Computed values

| Compound | Symmetry | Method | Remark | Alloy formation enthalpy from the P4/mmm parent compounds MnFe₂Al₃ and MnFe₂In₃ [meV/atom] |
|---|---|---|---|---|
| Mn₂Fe₄Al₃In₃ | I4/mmm, No. 139 | LDA | doubtful: it includes the strain energy of another functional's geometry | 97.37 |